PET-OMat-S+D3(BJ) (machine-learned potential) run on C₂H₆Cl₅SeTa [Cmc2₁] finished: cell volume per atom = 17.3 Å^3/atom
PET-MAD-S 1.6 (machine-learned potential) run on MgCd6Se5Te2 [R3m] finished: cell volume per atom = 30.3 Å^3/atom